First-principles data

Task: estimate the PBEsol result for Fe<sub>6</sub>PtPd in No. 123.
Answer: ρ 10.66 g/cm3, nearest-neighbor distance averaged over all atoms 2.596 Å, a-axis lattice constant 3.671 Å, cell parameter along the c axis 7.356 Å and average Pd-site bond length (12 nearest neighbors) 2.596 Å

Q: What does PBE give for rock-salt niobium nitride?
A: The ρ is 8.280 g/cm3, the nearest-neighbor distance averaged over all atoms is 2.205 Å, the a-axis lattice constant is 4.410 Å and the average Nb-site bond length (6 nearest neighbors) is 2.205 Å.
Measurements on it find a density of 8.4 g/cm³ (NaCl type) and a = 4.388 Å (fcc).

Task: estimate the r²SCAN result for SrCaCd<sub>4</sub>P<sub>4</sub> in No. 12.
Answer: ρ 5.012 g/cm3, nearest-neighbor distance averaged over all atoms 2.708 Å, a-axis lattice constant 16.19 Å, lattice parameter b 4.325 Å, cell parameter along the c axis 7.485 Å and β angle of the conventional unit cell 117.5 deg

Task: estimate the PBEsol result for Nb<sub>4</sub>TaC<sub>2</sub>N<sub>3</sub> in No. 187.
Answer: ρ 9.431 g/cm3, nearest-neighbor distance averaged over all atoms 2.211 Å, a-axis lattice constant 2.971 Å, cell parameter along the c axis 14.25 Å and average Ta-site bond length (6 nearest neighbors) 2.253 Å

Q: What does PBE give for molybdenum (Mo) in No. 229 ((001) in-plane biaxial strain of -0.75%)?
A: The ρ is 10.22 g/cm3, the nearest-neighbor distance averaged over all atoms is 2.726 Å, the minimum first-shell coordination distance d<sub>min</sub> of Mo is 2.726 Å, the distance from Mo to its farthest first-shell neighbor is 2.726 Å and the (001) out-of-plane strain is 0.479 %.
Experimentally, unstrained Mo (bc cubic, Im-3m) has a density of 10.2 g/cm³ (293 K).

Task: estimate the PBE result for ScAl<sub>7</sub>N<sub>8</sub> in No. 6.
Answer: ρ 3.234 g/cm3, nearest-neighbor distance averaged over all atoms 1.911 Å, a-axis lattice constant 5.513 Å, lattice parameter b 3.174 Å, cell parameter along the c axis 10.15 Å and β angle of the conventional unit cell 90.06 deg

Q: What does r2SCAN+rVV10 give for Ge<sub>2</sub>BiSbSe<sub>5</sub> in No. 160?
A: The ρ is 6.164 g/cm3, the nearest-neighbor distance averaged over all atoms is 2.744 Å, the a-axis lattice constant is 3.985 Å and the cell parameter along the c axis is 51.17 Å.

Task: estimate the PBEsol result for Al<sub>3</sub>Sb<sub>2</sub>As in No. 156.
Answer: ρ 4.072 g/cm3, nearest-neighbor distance averaged over all atoms 2.564 Å, a-axis lattice constant 4.251 Å, cell parameter along the c axis 10.41 Å and average Sb-site bond length (4 nearest neighbors) 2.640 Å

Q: What does r²SCAN give for HZO (HfZrO<sub>4</sub>) in No. 166?
A: The ρ is 8.541 g/cm3, the nearest-neighbor distance averaged over all atoms is 2.183 Å, the a-axis lattice constant is 3.580 Å, the cell parameter along the c axis is 17.54 Å and the average Zr-site bond length (8 nearest neighbors) is 2.201 Å.

Task: estimate the PBE result for Na<sub>2</sub>CoFeO<sub>4</sub> in No. 164.
Answer: ρ 4.521 g/cm3, nearest-neighbor distance averaged over all atoms 2.101 Å, a-axis lattice constant 2.982 Å, cell parameter along the c axis 10.72 Å and average Fe-site bond length (6 nearest neighbors) 2.064 Å

Q: What does PBE give for BePb<sub>4</sub>SSe<sub>4</sub> in No. 107?
A: The ρ is 7.053 g/cm3, the nearest-neighbor distance averaged over all atoms is 2.620 Å, the a-axis lattice constant is 4.309 Å, the cell parameter along the c axis is 30.06 Å and the average Be-site bond length (6 nearest neighbors) is 2.776 Å.

Task: estimate the PBEsol result for SnPb<sub>4</sub>Ge<sub>5</sub> in No. 44.
Answer: ρ 7.066 g/cm3, nearest-neighbor distance averaged over all atoms 2.700 Å, a-axis lattice constant 4.435 Å, lattice parameter b 22.14 Å, cell parameter along the c axis 6.275 Å and average Pb-site bond length (4 nearest neighbors) 2.727 Å